Calculated properties

At the HSE06 level, Zr4N (space group Cmce) shows a theoretical band gap of 0.00 eV.

At the HSE06 level, the (110) surface of Cs2SeCl6 (space group Fm-3m) (10.9 Å film) shows an E_vac − E_VBM of 7.17 eV.

At the PBEsol level, the (110) surface of FeRh2Al3 (space group P4/mmm) (6.2 Å thick film) shows an average distance from each atom to its closest neighbor of 2.479 Å, a height difference between the highest and lowest nuclei in the film of 4.430 Å and a minimum nearest-neighbour distance of 2.381 Å.

At the PBEsol level, the (10-10) surface of ZrMoN2 (space group P31m) (15.1 Å thick film) shows a WF of 3.54 eV.

According to r2SCAN, a neutral Fe-on-Pt antisite in FePtPdNi5 (space group P4/mmm) (32-atom cell) has a mean radial displacement of the defect's first coordination shell (positive outward) of -0.039 Å and a maximum host-atom displacement of 0.064 Å.

At the PBEsol level, CaZnGe (space group P6_3/mmc) shows an electronic density of states near the Fermi level (within about 0.4 eV) of 0.231 states/eV per atom.

According to PBEsol, a Mg-for-Mn substitution in CrMnAs (space group P4/nmm) (substitution level 1/8) has an electronic density of states near the Fermi level (within about 0.4 eV) of 0.832 states/eV per atom, a spin polarization P close to the Fermi level of -2.33 %, a total spin moment per cell of 2.517 μB and a largest atomic spin magnetic moment of 2.878 μB.

At the r2SCAN level, a neutral Fe-on-Al antisite in Fe2PdAl2B2 (space group Cmmm) (35 atoms/cell) shows an electronic density of states near the Fermi level (within about 0.4 eV) of 0.341 states/eV per atom, a spin polarization P close to the Fermi level of -11.03 %, a total spin moment per cell of 18.46 μB and a largest atomic spin magnetic moment of 2.990 μB.

At the r2SCAN level, the (100) surface of Fe2Co3Ni4 (space group C2/m) (10.0 Å thick film) shows a WF of 4.30 eV.

According to EAM (force field), NiCu3Al (space group Cm) has a volume of 12.6 Å^3/atom.

According to HSE06, the (110) surface of Zr6C2N (space group P4_2/mnm) (7.7 Å thick film) has a WF of 3.28 eV.

According to r2SCAN, a (110) film of TaCuZn2 (~8 Å thick, outermost Cu replaced by Co) has an electronic density of states near the Fermi level (within about 0.2 eV) of 0.508 states/eV per atom, a spin polarization P close to the Fermi level of -8.74 % and a largest atomic spin magnetic moment of 1.786 μB.

According to PBEsol, Rb2KV3Cl18 (space group Imm2) has a density of 2.440 g/cm^3, an average distance from each atom to its closest neighbor of 2.396 Å, a unit-cell parameter a of 6.881 Å, a b of 20.55 Å, a length of lattice vector c of 9.636 Å and an average bond length from K to its 12 closest atoms of 3.391 Å.

At the PBEsol level, a neutral Fr interstitial in FrY2F7 (space group Cmmm) (30-atom cell, from the pure elements) shows a defect formation energy of 3.04 eV.

According to PBEsol, the (110) surface of TiNi3Zn2 (space group P4/mmm) (5.8 Å thick film) has a γ_surf of 1.87 J m-2.

According to PBEsol, MnNiCu2 (space group I-4m2) has a formation energy per atom of 0.03 eV atom⁻¹.

According to BLYP, CuNi2Au3Ag3In6 (space group R3) has an electronic density of states near the Fermi level (within about 0.4 eV) of 0.404 states/eV per atom.

At the HISS+SOC level, the (010) surface of Cs2TiF4Cl2 (space group C2/m) (3.4 Å thick film) shows a theoretical band gap of 5.63 eV.

According to AM05, ordered Sr0.75Ca0.25S (space group P4/mmm) has a harmonic mean of the directional hole effective masses of 0.498 mₑ.

According to PBEsol, YCu4As2 (space group P42/mnm) (remark: without LO-TO splitting) has an ω_max(Γ) of 247 1/cm.

At the r2SCAN+SOC level, a Ta-for-Zr substitution in Zr2Pd9Al (space group P4/mmm) (substitution level 1/4) (remark: doubtful: it includes the strain energy of another functional's geometry) shows an energy of substitution of 1.37 eV.

At the r2SCAN level, GdYCuO4 (space group Cmcm) shows a theoretical band gap of 0.00 eV.

According to r2SCAN+SOC, a neutral Mg vacancy (next to 3 In, 1 Ir, 4 Mg and 3 Pd) in Mg4IrPdIn2 (space group P-6m2) (32-atom cell) has an electronic density of states near the Fermi level (within about 0.4 eV) of 0.422 states/eV per atom.

According to HSE06, the (001) surface of Sr3In2P4 (space group Pnnm) (4.3 Å thick film) has an EA of 2.60 eV.

According to r2SCAN, the (010) surface of In4GaPAs4 (space group Cm) (4.2 Å thick film) has a γ_surf of 0.49 J m-2.

At the HSE06 level, La5PSe4 (space group I4/mmm) shows an electronic density of states near the Fermi level (within about 0.2 eV) of 0.387 states/eV per atom.

According to MVS, ZrTaSnTe6 (space group P1) has an electronic density of states near the Fermi level (within about 0.4 eV) of 0.331 states/eV per atom.

At the r2SCAN level, neutral interstitial H in Ti6Co5 (space group Cmmm) (33 atoms/cell) (remark: doubtful) shows a total spin moment per cell of 8.407 μB and a largest atomic spin magnetic moment of 1.225 μB.

According to PBEsol, a Na-for-Si substitution in Zr2Si (space group I4/mcm) (6.25% Na doping) has an electronic density of states near the Fermi level (within about 0.4 eV) of 0.641 states/eV per atom.

At the HSE06 level, the (100) surface of CaPtSiGe2 (space group I4mm) (8.7 Å thick film) shows a WF of 4.30 eV.

At the PBEsol level, a Zr-for-W substitution in VWCr2 (space group P4/mmm) (substitution level 1/8) (remark: doubtful: the average over energy may be far from the value at the Fermi level itself, and can even change the other way) shows an electronic density of states near the Fermi level (within about 0.4 eV) of 0.698 states/eV per atom.

At the r2SCAN level, a Li-for-Sn substitution (next to 3 S and 3 Te) in Pb4Sn2S3Te3 (space group P3m1) (substitution level 1/6) (remark: doubtful: the moment doesn't fit the electron count, so bands are partly filled on this k-mesh) shows a total spin moment per cell of 0.555 μB and a largest atomic spin magnetic moment of 0.060 μB.